Compound & Space group & System & Functional & Ionization potential [eV] \\
\hline
ilmenite-type zinc metastannate & - & (0001) surface plane, film thickness 9.4 Å & PBEsol+D3(BJ) & 6.8 \\
InAlO3 & Cc & (010) surface, 12.3 Å film & HSE06@PBE & 7.9 \\
CuNbO$_{3}$ & R$\bar{3}$c, no. 167 & (11$\bar{2}$0) surface plane, film thickness 10.3 Å & rev-vdW-DF2 & 5.8 \\
Cd2I3Cl & R-3m & sheet, 2 layers & HSE06@PBE & 6.9 \\
rock-salt sodium hydride & - & (0 0 1) surface plane, film thickness 21.5 Å & DFT-PBEsol & 4.1 \\
Na$_{2}$H$_{6}$SnO$_{6}$ & R$\bar{3}$, no. 148 & atomically thin sheet, 1 layer thick & PBE+D3(BJ) & 6.0 \\
hafnium titanate & C2/m, no. 12 & (0 0 1) surface plane, film thickness 12.9 Å & DFT-HSE06 & 7.8 \\
Sc$_{3}$InN$_{4}$ & P4/mmm, no. 123 & (1 1 0) surface plane, film thickness 4.6 Å & DFT-PBE & 3.8 \\
InBP$_{2}$ & R3m, no. 160 & (11$\bar{2}$0) surface plane, film thickness 3.6 Å & DFT-PBEsol & 5.4 \\
InGaO$_{3}$ & R$\bar{3}$, no. 148 & (10$\bar{1}$1) surface plane, film thickness 8.6 Å & DFT-r2SCAN & 6.7 \\
indium sulfide & R$\bar{3}$c, no. 167 & (0001) surface plane, film thickness 8.8 Å & PBE+D3(BJ) & 6.9 \\
silver nitrite & Imm2, no. 44 & atomically thin sheet, 3-layer slab & r2SCAN+D4 & 6.5 \\
KMgBi & P4/nmm, no. 129 & (1 0 0) surface plane, film thickness 12.2 Å & DFT-r2SCAN & 3.7 \\
LiBSe$_{2}$ & P3m1, no. 156 & (11$\bar{2}$0) surface plane, film thickness 7.0 Å & DFT-PBE & 4.7 \\
ilmenite NaSbO3 & R-3 & (11-20) surface, 5.3 Å film & optB88-vdW & 7.0 \\
Sn$_{3}$Ge$_{2}$Si & P3m1, no. 156 & (11$\bar{2}$0) surface plane, d$_{slab}$ = 6.4 Å, hydrogen termination & DFT-PBE & 4.8 \\